DFT results

Task: estimate the DFT-r2SCAN result for LuPt2Si (space group Pnma).
Answer: plasma frequency 3.14 eV, rms Fermi velocity 4.30 ×10⁵ m/s, resistivity times mean free path 22.5 ×10⁻¹⁶ Ω m², lowest plasma frequency 2.49 eV, highest plasma frequency 3.45 eV and resistivity times mean free path along best axis 18.6 ×10⁻¹⁶ Ω m²

Q: What does r2SCAN+rVV10 give for AuAsS4 (space group P-1)?
A: The electrons per atom (filled shells, Au 5d) is 9.1, the band centre from the valence band top (filled shells, Au 5d) is -4.60 eV, the electrons per atom (filled shells, As 4s) is 1.4, the band centre from the valence band top (filled shells, As 4s) is -13.11 eV, the electrons per atom (filled shells, As 4p) is 2.7 and the electrons per atom (filled shells, S 3p) is 4.5.

Q: What does DFT-r2SCAN give for Ag6ZnAl5 (space group C2/m)?
A: The volume is 16 Å³/atom.

Q: What does DFT-r2SCAN give for PtAuZn2 (space group Pmmm)?
A: The mean Bader charge (Pt) is -0.71 e, the mean Bader charge (Au) is -0.53 e and the mean Bader charge (Zn) is 0.62 e.